DFT results

Task: estimate the r2SCAN result for a (100)-oriented surface of ZrGaSn (space group Cmmm, No. 65).
Answer: E_vac − E_F 3.9 eV

Q: What does r2SCAN give for a (112)-oriented surface of ErPt2Si2 (space group I4/mmm, No. 139)?
A: The surface energy σ is 1.3 J m⁻².